Calculated properties

According to TASK, chalcopyrite-type CuN$_{2}$P has a calculated TASK band gap indirectness (E$_{dir}$ − E$_{g}$) of 0.23 eV.